Simulation summary

Q: What does r2SCAN+rVV10 give for Mo(CO)6 adsorbed on a full inhibitor layer of HCOOH (bound by HCOOH + OH* → CHO2* + H2O; 4.1 per nm²), less one molecule per cell, on non-crystalline SiO2 with 4.1 surface OH groups per square nanometer (supercell area of 1.45 nm²) (remark: one patch of a glass that a learned potential made; the slab has a lower form)?
A: The minimum O(molecule)–Si(surface) distance is 3.14 angstrom, the vertical position of the precursor's Mo atom relative to the topmost non-hydrogen atom of the unperturbed layer, positive above is -1.6 angstrom and the total Bader charge of the adsorbed molecule is -0.01 e.

Task: estimate the PBEsol on HSE06 geometries result for an O vacancy with added 2 H (charge +2; 0.1 Å into the monoclinic HfO2 from the interface; nearest its centre are O at 1.6 Å, H at 1.6 Å and Hf at 1.8 Å) in a stack of amorphous SiO2 with a monoclinic HfO2(001) overlayer (remark: atoms' shifts narrowly missed their lab check; one small model of the interface).
Answer: defect-induced initial-state O 1s core-level shift for one atom 1.6 Å from the defect center 0.96 eV, defect-induced initial-state Hf 4f core-level shift for one atom 1.8 Å from the defect center 0.85 eV, defect-induced initial-state O 1s core-level shift for one atom 1.9 Å from the defect center 0.82 eV, defect-induced initial-state Si 2p core-level shift for one atom 2.0 Å from the defect center 0.75 eV, defect-induced initial-state O 1s core-level shift for one atom 2.4 Å from the defect center 0.68 eV and defect-induced initial-state Si 2p core-level shift for one atom 2.6 Å from the defect center 0.83 eV

Q: What does CCSD(T)//ωB97X-D3(BJ) give for the gas-phase EI fragmentation pathway MoH(CO)3 + e⁻ → Mo(CO)3 + H⁺ + 2e⁻ (remark: not checked against measurements)?
A: The thermodynamic energy threshold E_thr at 0 K is 15.26 eV.

Task: estimate the rev-vdW-DF2//r2SCAN+rVV10 result for HfCl4 adsorbed on a full inhibitor layer of aniline (bound by aniline + OH* → C6H6N* + H2O; 2.3 per nm²) on hydroxylated m-ZrO2(-111) with 4.5 bridging OH/nm² (supercell area of 1.33 nm²) (remark: not checked against measurements; includes a rearrangement of the surface).
Answer: molecular adsorption energy (negative if bound) -1.23 eV

Q: What does PBE0-D3(BJ)//ωB97X-D3(BJ) give for Br atom elimination from WCl3Br2 upon gas-phase electron capture to leave the WCl3Br⁻ anion (remark: not checked against measurements)?
A: The thermodynamic energy threshold E_thr at 0 K is -0.02 eV.

Q: What does binary-encounter-Bethe (BEB) theory on Hartree-Fock orbitals with an ωB97M-V threshold give for gaseous SiMe3F (name: fluorotrimethylsilane) (remark: not checked against measurements)?
A: The total electron impact ionisation cross-section at 100 eV is 12.1 Å², the total electron impact ionisation cross-section at 200 eV is 9.77 Å², the total electron impact ionisation cross-section at 500 eV is 5.79 Å² and the total electron impact ionisation cross-section at 1000 eV is 3.52 Å².

Task: estimate the rev-vdW-DF2 result for the band of the antisymmetric Mo-F stretch of F bonded to Mo (mixed with the torsion of NH2 bonded to Si; the lower in wavenumber of 2 such; one mode per cell) at the reacting site after the step N-MoF5* + NH3 → N-MoF4(NH2)* + HF (earlier: MoF6 binds at N-H and loses F as HF; one surface proton had also moved) on β-Si3N4(0001) with 6.0 NH2/nm² and 6.0 NH/nm² (simulation cell of 1.5 nm²) (remark: such values missed their lab check in r2SCAN+rVV10; the product may have lower forms; less sure, as it couples to atoms that were held).
Answer: ω_harm 461 cm^-1

Q: What does RPBE ΔSCF on r2SCAN+rVV10 geometries give for a Cl atom (bonded to 3 Rh of the surface) of reacted BCl3 (split into BCl2 (on Rh) and Cl (on Rh)) on bare Rh(111) (coverage 1.01 per nm²) (remark: not checked against measurements; other products may be lower)?
A: The Cl 2p3/2 CLS vs. B-bonded Cl in gas-phase BCl3 (WF of the adsorbate-free surface added) is -3.10 eV.

Task: estimate the PBEsol on rescaled r2SCAN geometries result for a freestanding 0.64 nm (001) film of titanium disilicide (space group Fddd) (a < b < c, 3 atomic layers thick) (remark: not checked against measurements).
Answer: formation energy per atom relative to the parent bulk crystal at 0 K 0.585 eV atom⁻¹ and effective surface energy γ_eff at 0 K (excess energy per nominal area) 2.16 J m⁻²

Q: What does r2SCAN give for Cl at the grain boundary of a Σ5 (001) twist bicrystal of fcc Cu (1.56 at/nm² of solute) (remark: this method missed its lab check)?
A: The lowest segregation energy E_seg,min with respect to the most stable solute site in bulk Cu (negative if bound) is -0.90 eV.

Task: estimate the HSE06 on r2SCAN geometries result for an O atom (bonded to 2 In and 1 Ga; 3.69 Å from the defect) at an O vacancy holding one H (charge +1; as H on metal; the missing O was bonded to 1 Ga and 3 Zn; nearest metals Ga at 1.8 Å, Zn at 1.9 Å, Zn at 2.9 Å, Zn at 3.1 Å and Ga at 3.3 Å) in amorphous phase of InGaZnO4 (3 K/ps quench) (remark: such values missed their lab check; a learned potential made the glass; includes a lasting rearrangement of the glass).
Answer: ¹⁷O quadrupole coupling constant (C_Q) 5.73 MHz

Task: estimate the ωB97M-V/SMD//B3LYP-D4 with 12 explicit outer waters result for the reaction [Mg(H2O)6]²⁺ + C4H4O6²⁻ ⇌ [Mg(C4H4O6)(H2O)5] + H2O in aqueous solution (ligand, in any protonation state: L-tartrate) (remark: this method missed its lab check; the method's mean absolute error on like measurements is 1.8 log units).
Answer: log₁₀ K_bind (25 °C) 5.3 and standard reaction free energy ΔG° at 25 °C -30.0 kJ mol⁻¹

Q: What does r2SCAN+rVV10 give for the reaction [C6H17NSi2]H* + Hf(NMe2)4 → [C6H17NSi2]Hf(NMe2)3* + HNMe2 (Hf(NMe2)4 = tetrakis(dimethylamido)hafnium) at a full inhibitor layer of hexamethyldisilazane (bound by SiMe3(NHSiMe3) → Si2C6H18N* + ½ H2; 1.9 per nm²) on Ru (0001), bare (supercell area of 1.57 nm²) (remark: other bonds change too)?
A: The net Bader charge of the reacting H atom at the TS is 0.47 e and the net Bader charge of the reacting Hf atom at the TS is 2.46 e.

Q: What does r2SCAN molecular dynamics give for the recoil ejection of SiH from the surface of Si(100)-(2×1), with one H on each dimer atom (kick 25° from the outward normal at a random open azimuth to the group SiH as a whole, which has 3 Si-Si bonds to the surface and whose Si lies 1.39 Å below the highest atom, 1.18 nm² cell at 0 K, one trajectory after a recoil of 9.44 eV)?
A: The vertical displacement of SiH at 124.85 fs is 3.51 angstrom, the vertical displacement of SiH at 175.49 fs is 4.00 angstrom and the vertical displacement of SiH at 232.69 fs is 4.51 angstrom.

Q: What does r2SCAN+rVV10 give for an M-phase (P21/c) Hf0.5Zr0.5O2 (100) film with 6 layers of metal ions and vacuum on both sides (27 Å² in-plane cell with alternate Hf and Zr layers, 2 O replaced by 2 × 2 F at each of the two surfaces) (remark: not checked against measurements; the k-mesh can miss a band edge)?
A: The VBM depth below the mean vacuum level of the two faces is 7.35 eV, the E_vac − E_CBM averaged over both faces is 3.22 eV and the calculated E_gap (counting any surface states) is 4.13 eV.

Q: What does rev-vdW-DF2 give for NH3 adsorbed on Mo(110) precovered with 2.3 (Cp) per nm² (1.75 nm² cell) (remark: this method missed its lab check on clean surfaces)?
A: The binding energy to the surface (negative if bound) is -0.84 eV.

Task: estimate the r2SCAN-D4//ωB97X-D3(BJ) result for the gas-phase dissociative ionization e⁻ + Ga(OMe) → Ga⁺ + OCH3 + 2 e⁻ (remark: not checked against measurements).
Answer: thermodynamic energy threshold E_thr at 0 K 10.11 eV

Q: What does PBEsol give for scandium monogermanide (space group Cmcm) (after r2SCAN structural relaxation, unit cell with c < a < b)?
A: The product of bulk resistivity and electron mean free path for current along a, with constant mean free path is 49.4 ×10⁻¹⁶ Ω m², the resistivity–mean free path product for transport along b, constant-λ approximation is 28.8 ×10⁻¹⁶ Ω m², the ρ₀λ product along c (constant mean free path approximation) is 7.37 ×10⁻¹⁶ Ω m² and the ρ_0λ from the directionally averaged conductivity in the constant-mean-free-path approximation is 15.7 ×10⁻¹⁶ Ω m².

Task: estimate the ωB97M-V//ωB97X-D3(BJ) result for the gas-phase dissociation Si(iPr)F3⁻ → SiF3 + iPr⁻ (remark: not checked against measurements; the ion is at best metastable; a dipole-bound anion wouldn't show in this basis).
Answer: D(0 K) 3.47 eV

Task: estimate the PBE0-D3(BJ)/SMD//B3LYP-D4 result for the aqueous cleavage of the Si-O bond of SiF3-OSi(NH2)3 (a cluster model of silicon oxynitride) by water (helped by H3PO4) (3 further explicit waters, etchant at 1 mol/L, associative path) (remark: this method missed its lab check).
Answer: ΔG‡ at 25 °C (maximum rise in G from the reactants or any prior minimum) 38.6 kJ mol⁻¹ and per-bond log10 TST rate (rate in s⁻¹) for 1 M etchant at T = 25 °C 6.0

Task: estimate the harmonic transition-state theory on RPBE//rev-vdW-DF2 result for Co(CO)(NO)(ads) → Co(CO)(ads) + NO(ads) on mixed-terminated (Co/Si) CoSi(100) (remark: an earlier saddle may be higher).
Answer: log10 of the forward rate constant in s⁻¹ at 200 °C 4.9, log10 of the forward rate constant in s⁻¹ at 300 °C 6.3, log10 of the forward rate constant in s⁻¹ at 400 °C 7.3 and log10 k_b (s⁻¹ per site, unit coverages) at 300 °C 9.5

Task: estimate the harmonic transition-state theory on optB88-vdW//rev-vdW-DF2 result for the reaction BHF2* → BHF* + F* on Ir(211) (remark: the same calculation in rev-vdW-DF2 missed its lab check on barriers; only an estimate, as no saddle converged).
Answer: log10 of the forward rate constant in s⁻¹ at 200 °C 7.5, log10 of the forward rate constant in s⁻¹ at 300 °C 8.2, log10 of the forward rate constant in s⁻¹ at 400 °C 8.6, log10 k_b (s⁻¹ per site, unit coverages) at 300 °C 10.2 and log10 of the reaction probability per gas-surface collision at 300 °C -4.2

Task: estimate the transition-state theory on HSE06-D3(BJ)//r2SCAN+rVV10 result for the reaction BuSH → SBu* + H* (by S-H scission, opening one of the surface's Si-Ge bonds; BuSH = butanethiol) on Si0.5Ge0.5(100)-(2×1):H (1 H per dimer atom) (A = 1.22 nm², P = 10 Pa) (remark: r2SCAN+rVV10 missed its lab check on sticking probabilities; a higher saddle may lie on the way; one random arrangement of the alloy; the saddle covers only part of the step).
Answer: Arrhenius E_a of the reaction from the adsorbed state at 250 °C 1.15 eV, log10 of the rate constant from the adsorbed state in s⁻¹ at 250 °C 0.4, log10(k_rev/s⁻¹) at 250 °C -1.7 and log10 of forward reaction events per site per second at 250 °C, disregarding the reverse reaction -8.1

Task: estimate the transition-state theory on optB88-vdW//r2SCAN+rVV10 result for the reaction Mo(C6H6)2 → C12H11Mo* + H* (by C-H scission) at a full inhibitor layer of acetylacetone (enol) (bound by Hacac → C5H7O2* + ½ H2; 2.7 per nm²), less one molecule per cell, on W (110), bare (A = 1.48 nm², P = 10 Pa) (remark: not checked against measurements; a spectator ligand has slipped on or left its metal; a structure isn't fully relaxed; other bonds change too; with estimated vibrations).
Answer: log10(r_net / s⁻¹) per site at 150 °C, competing reactions neglected 4.2, log10(r_net / s⁻¹) per site at 250 °C, competing reactions neglected 4.2 and log10(r_net / s⁻¹) per site at 350 °C, competing reactions neglected 4.1